Calculated properties

Within r²SCAN+rVV10, a Cl atom (in Cl3MoO; bonded to Mo, and to 2 W of the surface) of the adsorbed product of the step MoOCl4 → MoOCl3* + Cl* on clean W(110) (adsorption density 0.88 nm⁻²) (remark: not fully relaxed in its magnetic state; the product may have lower forms) is found to have a d_Cl-Mo of 2.56 Å, a shortest Cl–W bond length to the surface of 2.60 Å, a d_max(Cl–W) to the surface of 2.66 Å and a perpendicular height above the outermost heavy atom of the adsorbate-free substrate of 2.3 Å. Within r²SCAN+rVV10, a Cl atom (bonded to Mo, and to Si of the surface) of intact adsorbed MoOCl4 on dehydrated amorphous SiO₂ with strained, exposed Si sites and 1.4 free OH/nm² (adsorption density 0.69 nm⁻²) (remark: one small patch, and a learned potential made the glass; the surface is metastable, as it has a lower form; at best metastable, as a reacted form is lower) is found to have a d_Cl-Mo of 2.51 Å, a Cl–Si bond length to the surface of 2.24 Å and a perpendicular height above the outermost heavy atom of the adsorbate-free substrate of 0.5 Å. Within r²SCAN+rVV10, a Cl atom (in ClMoO2; bonded to Mo) of the adsorbed product of the step MoO2Cl2 → MoO2Cl* + Cl* on clean Ru(0001) (adsorption density 0.99 nm⁻²) (remark: the product may have lower forms) is found to have a d_Cl-Mo of 2.27 Å and a perpendicular height above the outermost heavy atom of the adsorbate-free substrate of 3.8 Å. A Cl atom (bonded to Mo) of intact adsorbed MoO2Cl2 on bare AlN (101̄0) substrate (adsorption density 1.08 nm⁻²) was studied in r²SCAN+rVV10 (remark: partly dissociated, with a bond stretched by over 18%; at best metastable, as a reacted form is lower), where its d_Cl-Mo equals 2.27 Å and its perpendicular height above the outermost heavy atom of the adsorbate-free substrate equals 3.4 Å.